Calculated properties

- Hf₀.₅Zr₀.₅O₂:Bi (Pca2₁, 18.8% cation-site substitution, 4.69% of O sites vacant for charge balance), fully relaxed, single Hf₁₃Zr₁₃Bi₆O₆₁ SQS: r2SCAN+rVV10 average Z*_Born(Bi) 4.59 e, average Z*_Born(Hf) 5.32 e, average Z*_Born(Zr) 5.35 e, average Z*_Born(O) -2.73 e